Simulation summary

Compound & Space group & Case & Method & Remark & Result \\
\hline
YAl$_3$ & P6$_3$/mmc, no. 194 & randomly placed Al atoms on Y sites, Y-site fraction 25%, overall site fraction 6.2/100 & DFT (PBEsol) & - & mass per unit volume 3.45 g/cc; relative volume difference from the pristine crystal with the same number of sites (uncertain by 0.5 percentage points or more) -3.2 % \\
Sc-doped tetragonal (P42/nmc) Hf$_{0.25}$Zr$_{0.75}$O$_2$ with Sc on 12.5% of cation sites and compensating vacancies on 3.12% of O sites & - & σ = 0, single SQS configuration, Zr$_{21}$Hf$_7$Sc$_4$O$_{62}$ & r2SCAN+rVV10 & - & mass per unit volume 6.828 g/cc; effective polar phonon frequency ω$_{eff}$ 229 cm⁻¹ \\
amorphous Ti42C17N41 & - & - & r2SCAN meta-GGA & not checked against measurements; a learned potential made the glass & density 4.28 g/cm³; rough bulk modulus 150 GPa \\
polar orthorhombic (Pca21) Hf$_{0.5}$Zr$_{0.5}$O$_2$ with Ca on 6.25% of the cation sites and Ta on 12.5% of the cation sites & - & σ = 0, single SQS configuration, Hf$_{13}$Zr$_{13}$Ta$_4$Ca$_2$O$_{64}$ & r2SCAN+rVV10 & - & mass per unit volume 8.261 g/cc; effective polar phonon frequency ω$_{eff}$ 300 cm⁻¹ \\
Al & Fm-3m, no. 225 & randomly placed W atoms on Al sites, c = 5.8/100 per lattice site & DFT (PBEsol) & - & mass per unit volume 3.76 g/cc; relative volume difference from the pristine crystal with the same number of sites (uncertain by 0.5 percentage points or more) -1.9 % \\
Ru & P6$_3$/mmc, no. 194 & randomly placed Ni atoms on Ru sites, c = 12.0/100 per lattice site & DFT (PBEsol) & - & mass per unit volume 12.3 g/cc; relative volume difference from the pristine crystal with the same number of sites (uncertain by 0.5 percentage points or more) -2.3 % \\
TiSi2 & Fddd & randomly placed Al atoms on Si sites, 2.9 per 100 lattice sites, or 4% of the Si sites & DFT (PBEsol) & - & mass per unit volume 4.14 g/cc; relative volume difference from the pristine crystal with the same number of sites (uncertain by 0.5 percentage points or more) 0.9 % \\
tetragonal (P42/nmc) Hf0.5Zr0.5O2 with Eu on 12.5% of the cation sites and compensating vacancies on 3.12% of the O sites & - & stress-free, one quasi-random Hf14Zr14Eu4O62 cell & r2SCAN+rVV10 & the tetragonal cell is distorted, and is tetragonal only on average; nearer to cubic than to tetragonal & mass per unit volume 8.226 g/cc; effective polar phonon frequency ω$_{eff}$ 252 cm⁻¹ \\
solid CoGa2(C5H10O2)2(tBu)4 (C5H10O2 has SMILES CC(C)(C[O-])C[O-]) & - & molecular crystal, space group P-1, 3 formula units per primitive cell, an ordered model of a disordered crystal & rev-vdW-DF2 & - & volumetric mass density 1.322 g/cc \\
NiAl & Pm-3m & randomly placed Ru atoms on Ni sites, 2.8 per 100 lattice sites, or 6% of the Ni sites & DFT (PBEsol) & - & mass per unit volume 6.18 g/cc; relative volume difference from the pristine crystal with the same number of sites (uncertain by 0.5 percentage points or more) 1.3 % \\
polar orthorhombic Hf$_{0.25}$Zr$_{0.75}$O$_2$ (space group 29) with cation-site Ca at 6.25% and compensating O vacancies on 3.12% of the O sublattice & - & σ = 0, single SQS configuration, Zr$_{23}$Hf$_7$Ca$_2$O$_{62}$ & r2SCAN+rVV10 & - & mass per unit volume 6.736 g/cc; effective polar phonon frequency ω$_{eff}$ 299 cm⁻¹ \\
solid Co(phen)(acac)2 & - & molecular crystal, space group Pbcn, 4 formula units per primitive cell & rev-vdW-DF2 & - & volumetric mass density 1.487 g/cc; smallest lattice constant 10.204 angstrom; lattice constant along the cell axis of intermediate length 12.377 angstrom; longest unit-cell edge 15.464 angstrom \\
monoclinic P21/c Hf$_{0.5}$Zr$_{0.5}$O$_2$ co-doped with Al (3.12%) and P (3.12%) on the cation sublattice & - & σ = 0, single SQS configuration, Hf$_{15}$Zr$_{15}$AlPO$_{64}$ & r2SCAN+rVV10 & - & mass per unit volume 7.679 g/cc; effective polar phonon frequency ω$_{eff}$ 344 cm⁻¹ \\
Cu & Fm-3m, no. 225 & randomly placed Ga atoms on Cu sites, c = 2.9/100 per lattice site & DFT (PBEsol) & - & mass per unit volume 9.29 g/cc; relative volume difference from the pristine crystal with the same number of sites (uncertain by 0.5 percentage points or more) 1.1 % \\
monoclinic ZrO$_2$ of space group P21/c doped with Al at a 6.25% cation-site fraction and H at a 3.12% anion-site fraction & - & σ = 0, single SQS configuration, Zr$_{30}$Al$_2$O$_{62}$H$_2$ & r2SCAN+rVV10 & - & mass per unit volume 5.658 g/cc; effective polar phonon frequency ω$_{eff}$ 359 cm⁻¹ \\
polar orthorhombic (Pca21) Hf0.5Zr0.5O2 with Sc on 9.38% of the cation sites and V on 9.38% of the cation sites & - & stress-free, one quasi-random Hf13Zr13Sc3V3O64 cell & r2SCAN+rVV10 & - & mass per unit volume 7.502 g/cc; effective polar phonon frequency ω$_{eff}$ 263 cm⁻¹ \\
Ba-substituted m-phase Hf$_{0.25}$Zr$_{0.75}$O$_2$ (P21/c) with a Ba cation fraction of 3.12% and a compensating O-vacancy fraction of 1.56% & - & σ = 0, single SQS configuration, Zr$_{24}$Hf$_7$BaO$_{63}$ & r2SCAN+rVV10 & - & mass per unit volume 6.784 g/cc; effective polar phonon frequency ω$_{eff}$ 340 cm⁻¹ \\
polar orthorhombic Pca21 phase of Hf$_{0.5}$Zr$_{0.5}$O$_2$ with selenium on 1.56% of the anion sites & - & σ = 0, single SQS configuration, Hf$_{16}$Zr$_{16}$O$_{63}$Se & r2SCAN+rVV10 & - & mass per unit volume 8.257 g/cc; effective polar phonon frequency ω$_{eff}$ 303 cm⁻¹ \\
V$_3$Si in amorphous form & - & quenched from the melt, started from a ferromagnetic spin configuration & DFT (PBEsol) & a learned potential made the glass & gravimetric density 5.75 g/cc; volume change from the Pm-3n crystal with as many atoms (uncertain by 0.5 points or more) 4 % \\
Tb-doped tetragonal (P42/nmc) Hf$_{0.5}$Zr$_{0.5}$O$_2$ with Tb on 6.25% of cation sites and compensating vacancies on 1.56% of O sites & - & σ = 0, single SQS configuration, Hf$_{15}$Zr$_{15}$Tb$_2$O$_{63}$ & r2SCAN+rVV10 & - & mass per unit volume 8.328 g/cc; effective polar phonon frequency ω$_{eff}$ 199 cm⁻¹ \\
monoclinic (P21/c) ZrO2 with Sn on 6.25% of the cation sites & - & clamped to the polar phase's (001) plane at -2% biaxial strain, in its own lowest orientation, one quasi-random Zr30Sn2O64 cell & r2SCAN+rVV10 & - & mass per unit volume 6.095 g/cc; effective polar phonon frequency ω$_{eff}$ 365 cm⁻¹ \\
t-HfO$_2$ (space group P42/nmc) with 3.12% Sr on cation sites, 1.56% compensating V_O and 1.56% uncompensated V_O, each per O site & - & σ = 0, single SQS configuration, Hf$_{31}$SrO$_{62}$ & r2SCAN+rVV10 & the tetragonal cell is distorted, and is tetragonal only on average & mass per unit volume 10.341 g/cc; effective polar phonon frequency ω$_{eff}$ 258 cm⁻¹ \\
tetragonal (P42/nmc) Hf0.5Zr0.5O2 with Ca on 3.12% of the cation sites and Ta on 6.25% of the cation sites & - & stress-free, one quasi-random Zr15Hf14Ta2CaO64 cell & r2SCAN+rVV10 & the tetragonal cell is distorted, and is tetragonal only on average & mass per unit volume 8.215 g/cc; effective polar phonon frequency ω$_{eff}$ 260 cm⁻¹ \\
polar orthorhombic ZrO$_2$ (space group 29) with cation-site Gd at 12.5% and compensating O vacancies on 3.12% of the O sublattice & - & (001)-oriented film at +2% biaxial strain, single Zr$_{28}$Gd$_4$O$_{62}$ special quasirandom structure & r2SCAN+rVV10 & a more distorted form of the stress-free polar phase is lower & mass per unit volume 6.037 g/cc; effective polar phonon frequency ω$_{eff}$ 270 cm⁻¹ \\